formula, space group, case, method, result
HfNbN2, P-6m2, -, SCAN, volume 11 Å3/atom
MoRuSi, F-43m, -, DFT-r2SCAN, N(E) within ~0.2 eV of E_F 0.150 states/eV per atom; mean magnitude of the group velocity on the Fermi surface 3.405 10⁵ m/s
BiGaO3, "R3c, rhombohedral", -, SevenNet-l3i5 (machine-learned potential), heat of formation -1.5 eV atom⁻¹
Cd3STe2, Cm, at 1 GPa, optB88-vdW, volume 32 Å3/atom